crystal, case, functional, remark, result
gas-phase formation of Ta(PH2)I4 and HI from TaI5 and PH3 by protonolysis, -, PW6B95-D3(BJ)//ωB97X-D3(BJ), the same calculation in ωB97M-V missed its lab check on transition metals' reaction enthalpies, ΔH_rxn at 298 K 67.7 kJ mol⁻¹
amorphous In-Ga-Zn oxide (In:Ga:Zn = 1:3:6), "O atom (bonded to 2 Ga and 1 Zn; 2.90 Å from the defect) at an O vacancy holding one H (charge -1; as H on metal; the missing O was bonded to 2 Ga and 2 Zn; nearest metals Zn at 1.8 Å, Zn at 2.2 Å, Ga at 2.7 Å, Ga at 3.1 Å and Ga at 3.4 Å)", LAK on r²SCAN geometries, "such values missed their lab check; a learned potential made the glass; it may ionize in a larger cell; metals trap two of the electrons, and in HSE06 such forms are almost never as stable as charge +1", oxygen-17 quadrupolar coupling C_Q 4.76 MHz